Compound	Space group	Theory	Remark	Result
orthorhombic MgB7(011) grown on monoclinic TaON(100)	-	r²SCAN+rVV10 with HSE06 band edges	-	valence offset (film less substrate) 1.83 eV; conduction offset (film less substrate) 0.905 eV
film of cubic GaSb(110) on cubic DyNiSb(110), lattice match 2	-	r²SCAN+rVV10	-	work of separation 1.51 J/m²; shortest distance across 2.37 Å; interface dipole 0.762 eV
Mo4FeB3 (103)	I4/mcm, No. 140	r2SCAN	-	surface energy 3.35 J/m2
Fm-3m Au(111) on R-3 CaSnF6(01-12)	-	r²SCAN+rVV10	-	shortest distance across 2.67 Å; interface dipole -0.324 eV
hexagonal GaN(11-20) grown on tetragonal Cu2ZnSnS4(100)	-	r²SCAN+rVV10 with HSE06 band edges	-	valence offset (film less substrate) -1.41 eV; conduction offset (film less substrate) 0.456 eV
film of cubic CdS(110) on monoclinic SrBi2O4(100), lattice match 2	-	r²SCAN+rVV10	-	work of separation 0.324 J/m²; shortest distance across 2.26 Å; interface dipole 1.22 eV
film of trigonal La2O2Se(0001) on hexagonal LaSeF(0001), lattice match 3	-	r²SCAN+rVV10	-	work of separation 1.61 J/m²; shortest distance across 2.18 Å; interface dipole -1.48 eV
tetragonal AgGaS2(101) grown on cubic Na2Te(111)	-	r²SCAN+rVV10 with HSE06 band edges	-	valence offset (film less substrate) -0.293 eV; conduction offset (film less substrate) -0.741 eV
vertical MgCl2/MoSeTe heterostructure of monolayers	-	r²SCAN+rVV10 with HSE06 band edges	this method failed a lab check: barrier for holes	hole barrier from the lower sheet into the upper 4.28 eV
vertical CH/HfNBr heterostructure of monolayers	-	r²SCAN+rVV10 with HSE06 band edges	unreliable, as it has next to no gap	electron barrier from the lower sheet into the upper 3.14 eV
Aem2 Ta3S2(010) on P63/mcm Ti5Si3(10-11)	-	r²SCAN+rVV10	-	work of separation 1.72 J/m²; shortest distance across 2.23 Å; contact potential 1.36 eV
P42/mnm MgTa2O6(100) on P42/mnm TiO2(100)	-	r²SCAN+rVV10 with HSE06 band edges	-	valence offset (film less substrate) -0.308 eV; conduction offset (film less substrate) 0.761 eV